Calculated properties

PBE0-D3(BJ)//ωB97X-D3(BJ) gives the gas-phase dissociative ionization e⁻ + MoCpCl(CO)2 → MoCp(CO)2 + Cl⁺ + 2 e⁻ (remark: not checked against measurements; a ground state's spin is unsure) a thermochemical threshold at 0 K of 16.88 eV.
B2GP-PLYP-D3(BJ)//ωB97X-D3(BJ) predicts that the dissociative (e,2e) reaction of gas-phase CH2Cl leading to neutral CHCl and the H⁺ ion (remark: not checked against measurements; a ground state's spin is unsure) has a thermochemical threshold at 0 K of 17.96 eV.
CCSD(T)//ωB97X-D3(BJ) predicts that Cl-atom loss on electron ionization of gaseous ScCl2 (products: ScCl⁺ + Cl + 2 e⁻) (remark: not checked against measurements) has a thermochemical threshold at 0 K of 11.50 eV.
CCSD(T)//ωB97X-D3(BJ) predicts that the gas-phase ion-pair formation e⁻ + SiMe2(OSiMe3) → SiMe2⁺ + OSiMe3⁻ + e⁻ (remark: not checked against measurements) has a thermochemical threshold at 0 K of 9.41 eV.
r²SCAN-D4//ωB97X-D3(BJ) gives ion-pair production in the gas phase (e + SiOClBr → SiOBr⁺ + Cl⁻ + e) (remark: not checked against measurements) a thermochemical threshold at 0 K of 9.78 eV.
r²SCAN-D4//ωB97X-D3(BJ) gives the gas-phase dissociative electron attachment e⁻ + Ni(CO)(PMe3) → Ni(CO)⁻ + PMe3 (remark: not checked against measurements) a thermochemical threshold at 0 K of 1.28 eV.
B2GP-PLYP-D3(BJ)//ωB97X-D3(BJ) predicts that dissociative electron attachment to gas-phase PO producing P⁻ and O (remark: not checked against measurements) has a thermochemical threshold at 0 K of 5.38 eV.
CCSD(T)//ωB97X-D3(BJ) gives the gas-phase dissociative ionization e⁻ + C3F3 → CF2C + CF⁺ + 2 e⁻ (parent molecule: trifluoropropargyl radical) (remark: not checked against measurements) a thermochemical threshold at 0 K of 14.19 eV.
ωB97M-V//ωB97X-D3(BJ) predicts that the gas-phase dissociative electron attachment e⁻ + nBu → CH3CH2CH2CH + H⁻ (parent molecule: butyl radical) (remark: not checked against measurements; a ground state's spin is unsure) has a thermochemical threshold at 0 K of 3.83 eV.
ωB97M-V//ωB97X-D3(BJ) gives the gas-phase dissociative ionization e⁻ + BCl(NMe2) → B(NMe2)⁺ + Cl + 2 e⁻ (remark: not checked against measurements) a thermochemical threshold at 0 K of 12.07 eV.
B2GP-PLYP-D3(BJ)//ωB97X-D3(BJ) predicts that MgCl⁻ formation through loss of neutral NH2 in DEA to gaseous MgCl(NH2) (remark: not checked against measurements) has a thermochemical threshold at 0 K of 2.00 eV.
B2GP-PLYP-D3(BJ)//ωB97X-D3(BJ) gives the O-loss channel forming W(OH)2⁻ in DEA to gaseous WO(OH)2 (remark: not checked against measurements) a thermochemical threshold at 0 K of 7.36 eV.
ωB97M-V//ωB97X-D3(BJ) gives the gas-phase ion-pair formation e⁻ + IrCp(CNMe) → IrCp⁺ + CNMe⁻ (as loosely held pieces) + e⁻ (CNMe: methyl isocyanide) (remark: not checked against measurements; a ground state's spin is unsure) a thermochemical threshold at 0 K of 9.41 eV.
B2GP-PLYP-D3(BJ)//ωB97X-D3(BJ) gives Br-atom loss on electron ionization of gaseous ReBr2 (products: ReBr⁺ + Br + 2 e⁻) (remark: not checked against measurements) a thermochemical threshold at 0 K of 11.71 eV.
ωB97M-V//ωB97X-D3(BJ) predicts that the gas-phase dissociative ionization e⁻ + [LiH]2 → LiH⁺ (as loosely held pieces) + LiH + 2 e⁻ (remark: not checked against measurements) has a thermochemical threshold at 0 K of 9.66 eV.
r²SCAN-D4//ωB97X-D3(BJ) gives the gas-phase dissociative electron attachment e⁻ + GaMe2(NHtBu) → GaMe(NHtBu) + CH3⁻ (remark: not checked against measurements) a thermochemical threshold at 0 K of 3.11 eV.